Q: What does r²SCAN give for a Hg substitutional on Al (next to 9 Al and 3 Mo) in MoAl5 in R-3c (1 in 40)?
A: The density of states within about 0.4 eV of the Fermi level is 0.220 states/eV per atom.

Q: What does r2SCAN+SOC give for WTi2SiC4 in Pm?
A: The density of states within about 0.4 eV of the Fermi level is 0.320 states/eV per atom.

Task: estimate the r2SCAN+SOC result for the neutral Au self-interstitial in Ba2Au3Zn4Ge in P-4m2 (30-atom cell).
Answer: density of states within about 0.4 eV of the Fermi level 0.397 states/eV per atom

Q: What does HSE06 give for a S substitutional on O (next to 2 Ta) in pyrochlore calcium pyrotantalate (1 in 28)?
A: The lattice constant a is 10.53 Å, the mean distance from the doped site to its 2 nearest neighbours is 2.340 Å and the change in volume per atom is 2.665 %.

Q: What does r²SCAN give for CaBiSbO4 in C2/m?
A: The volume is 17 Å³/atom.

Task: estimate the PBEsol result for a neutral Ta-on-Nb antisite in Ta2NbRh2Co7 in P4mm (48-atom cell, from the pure elements).
Answer: formation energy -0.3 eV

Task: estimate the r2SCAN+D3(BJ) result for a (110) surface slab of boron arsenide (about 12 Å thick).
Answer: electron affinity 4.9 eV

Task: estimate the r2SCAN-L result for a Li substitutional on Ga (site 2 of 3) in Ba2PtPd3Ga4 in C222 (1 in 12).
Answer: density of states within about 0.4 eV of the Fermi level 0.521 states/eV per atom